formula  space group  system  theory  remark  minimum nearest-neighbour distance [Å]
ordered In0.5Ga0.5P0.5As0.5  Cm  -  PBEsol  -  2.365
ordered CuIn0.5Al0.5O2  C2/m  -  PBE  -  1.864
ScTaO4  C2/m  -  PBEsol  -  1.833
ordered Hf0.5Zr0.5O2  P2_1/m  -  PBE  -  2.071
CoCrSi2  P2_1  -  PBE  -  2.273
ordered Sc0.8In0.2N  C2/m  -  PBEsol  -  2.190
β-Mn2V2O7  C2/m  -  r²SCAN  -  1.715
PbSO3  P2_1/m  -  PBEsol  -  1.541
GaPN2O  Cm  -  PBEsol  -  1.567
TiPdSi2  P2_1/m  -  PBEsol  -  2.329
Ni3In2Sb2  Cm  -  PBE  -  2.515
Al2InGa3Sb6  Cm  -  r²SCAN  -  2.653
NbSb2  C2/m  -  PBEsol  -  2.793
W2MoSi6  C2/m  -  r²SCAN  -  2.575
CsCl-type FeAl(110) slab  -  t_film = 4.1 Å  PBE  doubtful  2.571
Mo4Re  C2/m  -  PBEsol  -  2.666
TiTaSi4  C2/m  -  r²SCAN  -  2.359
Mo3Ge2Si4  C2/m  -  PBE  -  2.582
ordered Si1.5Ge0.5C  C2  -  PBEsol  -  1.902
ordered NiGe0.5Si0.5  P2_1/m  -  PBEsol  -  2.262
β-Ga2O3  C2/m  -  r²SCAN  -  1.834
PdNiSi2  P2_1  -  PBEsol  -  2.395
Fe4Ni  C2/m  -  PBE  -  2.447
TiVGeSi3  C2  -  PBEsol  -  2.492